First-principles data

Within HSE06-D3(BJ)//r2SCAN+rVV10, the reaction O-H* + AlCl3 → O-AlCl2* + HCl (first ligand exchange) on hydroxylated m-ZrO2(-111) slab carrying 2.3 terminal OH, 2.3 bridging OH and 2.3 H2O per square nanometre (simulation box cross-sectional area: 1.33 nm2) is found to have a calculated gap of the thin slab with its surface states (before the step) of 5.58 eV, a highest occupied level of the slab (before the step, relative to vacuum) of -7.37 eV and a lowest unoccupied level of the slab (before the step, relative to vacuum) of -1.79 eV.
The reaction N-H* + B(NMe2)3 → N-B(NMe2)2* + HNMe2 (first ligand exchange) on (0001)-oriented beta-Si3N4 with surface concentrations of 6.0 NH2/nm2 and 6.0 NH/nm2 (simulation box cross-sectional area: 1.50 nm2) was studied in HSE06-D3(BJ)//r2SCAN+rVV10, where its calculated gap of the thin slab with its surface states (before the step) equals 4.14 eV, its highest occupied level of the slab (before the step, relative to vacuum) equals -4.87 eV, its lowest unoccupied level of the slab (before the step, relative to vacuum) equals -0.73 eV, its calculated gap of the thin slab with its surface states (at the transition state) equals 3.71 eV, its calculated gap of the thin slab with its surface states (after the step, with any gaseous product gone) equals 4.09 eV and its highest occupied level of the slab (after the step, with any gaseous product gone, relative to vacuum) equals -4.90 eV.
Within r2SCAN+rVV10, the etch step H(g) → H (on the site's own Si), with the surface's Si-Si parted (the first reaction of H• near the Si-Si back bond of (*Si)(*SiF)SiF2; once the site has reacted with 1 F2) on F-Si(110) surface with each top Si atom singly terminated (simulation box with 1.25 nm² in-plane area) (remark: its k-points omit Γ, so the gap may be too wide) is found to have a calculated gap of the thin slab with its surface states (before the step) of 2.02 eV and a calculated gap of the thin slab with its surface states (with the products adsorbed) of 1.02 eV.
The reaction NH2* + H* → NH3(g) (recombinative desorption) at two neighbouring top atoms (Ga-NH2 and Ga-H) on Al0.5Ga0.5N(0001) that is otherwise H-covered (θ(H) = 3/4 of atop sites, 1.02 nm² surface cell) was studied in r2SCAN+rVV10 (remark: its k-points omit Γ, so the gap may be too wide; one random arrangement of the alloy; the initial surface has a lower form; the surface rearranged as it relaxed), where its calculated gap of the thin slab with its surface states (before the step) equals 3.72 eV.
Within HSE06-D3(BJ)//r2SCAN+rVV10, the etch step (*O)3Si(OH) + HF(g) + H2O(g) → (*O)2SiF(OH) + *OH + H2O(g) (HF breaking the Si-O back bond, with H2O as the proton's relay) on amorphous SiO2 with 1.4 free OH per nm² (at the Si that starts bonded to O at 1.62, O at 1.64, O at 1.64 and O at 1.66 Å, whose 1.66 Å bond breaks, 1.45 nm² cell) (remark: one patch of a glass that a learned potential made; one site of one small amorphous model; the surface is metastable, as it has a lower form) is found to have a calculated gap of the thin slab with its surface states (before the step) of 6.89 eV, a highest occupied level of the slab (before the step, relative to vacuum) of -8.95 eV, a lowest unoccupied level of the slab (before the step, relative to vacuum) of -2.05 eV, a calculated gap of the thin slab with its surface states (after the step, with any gaseous product gone) of 7.11 eV, a highest occupied level of the slab (after the step, with any gaseous product gone, relative to vacuum) of -8.60 eV and a lowest unoccupied level of the slab (after the step, with any gaseous product gone, relative to vacuum) of -1.49 eV.
The etch step *PH2 + *PH → *P + PH3(g) (PH3 forming from PH2 and a neighbouring PH; once the site has reacted with 3 HCl) on clean GaP(110) surface (simulation box with 1.25 nm² in-plane area) was studied in HSE06-D3(BJ)//r2SCAN+rVV10 (remark: its k-points omit Γ, so the gap may be too wide; the initial surface may have a lower form), where its calculated gap of the thin slab with its surface states (before the step) equals 2.27 eV, its highest occupied level of the slab (before the step, relative to vacuum) equals -6.62 eV and its lowest unoccupied level of the slab (before the step, relative to vacuum) equals -4.35 eV.
The etch step (*GeH)(*Si)2SiH + Cl2(g) → (*Si)2SiHCl + *GeHCl (Cl2 breaking the Si-Ge dimer bond) on Si0.5Ge0.5(100)-(2×1), with one H on each dimer atom (at the Si that starts bonded to H at 1.49, Si at 2.35, Si at 2.36 and Ge at 2.46 Å, whose 2.46 Å bond breaks, 1.22 nm² cell) was studied in r2SCAN+rVV10 (remark: its k-points omit Γ, so the gap may be too wide; one random arrangement of the alloy; the molecule's second half may instead land elsewhere or escape), where its calculated gap of the thin slab with its surface states (with the products adsorbed) equals 1.72 eV.
The reaction O-H* + O-SiH2(NEt2)* → (O)2SiH2* + HNEt2 (later ligand exchange; following O-H* + SiH2(NEt2)2 → O-SiH2(NEt2)* + HNEt2; the grafted Si is bonded to one O of the surface) on hydroxylated monoclinic-phase HfO2(001) at 7.6 bridging OH per nm² (simulation box cross-sectional area: 1.06 nm2) was studied in HSE06-D3(BJ)//r2SCAN+rVV10, where its calculated gap of the thin slab with its surface states (before the step) equals 4.78 eV, its highest occupied level of the slab (before the step, relative to vacuum) equals -6.33 eV, its lowest unoccupied level of the slab (before the step, relative to vacuum) equals -1.55 eV, its calculated gap of the thin slab with its surface states (after the step, with any gaseous product gone) equals 5.43 eV, its highest occupied level of the slab (after the step, with any gaseous product gone, relative to vacuum) equals -7.45 eV and its lowest unoccupied level of the slab (after the step, with any gaseous product gone, relative to vacuum) equals -2.02 eV.